compound, symmetry, case, theory, remark, result
Al1 N2 Y1, Pna2_1, -, PET-OMat-S (machine-learned potential), -, bulk modulus 143 GPa
ScAuIn, P-6m2, "(11-20) surface, 9.3 Å film", MACE-MPA-0 (machine-learned potential), -, surface energy 0.97 J/m²
ordered Mg0.25Zn0.75Cu, P4/mmm, -, r²SCAN, -, lattice constant a 4.101 Å; lattice constant c 6.188 Å
C1 Ta1, P6_3/mmc, "Mo(Ta), 1/18 substitution", r²SCAN, -, density of states within about 0.4 eV of the Fermi level 0.372 states/eV per atom
CoNi2, P-3m1, "(0001) surface, 12.0 Å film", WC, -, work function 4.90 eV
Ba1 Ga3 In4, P4/mmm, "Sr(Ba), 1/4 substitution", HSE06, -, substitution energy 0.54 eV
Fe5Ag2Pt2Ni, Pmm2, -, PBEsol, -, density of states within about 0.4 eV of the Fermi level 0.774 states/eV per atom; spin polarisation near the Fermi level -54.56 %; largest spin moment on one atom 2.864 μB
Sc8C2N3, C2/m, -, HSE06, -, calculated band gap 0.00 eV
ordered Ti0.5Zr1.5Pd, P4mm, -, HISS, -, volume 19.0 Å³ per atom
Ca3Au4Sn, R-3m, "In substituting for Au (14-fold site), 1 in 16", r²SCAN+SOC, doubtful: it includes the strain energy of another functional's geometry, substitution energy 0.60 eV
H2 O3 V1, C2/c, "Ta(V), Ta doping level: 25%", r²SCANh, doubtful, calculated widest gap near the Fermi level 1.015 eV
Al1 Fe1 O4, I4_1md, -, PET-OMat-S (machine-learned potential), not the ground state, bulk modulus 142 GPa
In1 Sc1 Se2, R-3m, "(11-20) surface plane, film 5.8 angstroms in thickness", SevenNet-0 (machine-learned potential), -, surface energy 0.54 J/m²
BaMg4In8, C2/m, "neutral Mg interstitial, 26-atom cell", r²SCAN+SOC, doubtful, density of states within about 0.4 eV of the Fermi level 0.363 states/eV per atom
Al3 Ba1 Mn1, Pm-3m, "La(Ba), 1/8 substitution", mBEEF, doubtful, density of states within about 0.4 eV of the Fermi level 0.348 states/eV per atom
ordered LiCl0.75Br0.25, Pm-3m, "Ag(Li) (next to 6 Cl), 1/16 substitution", PBEsol, -, substitution energy 3.00 eV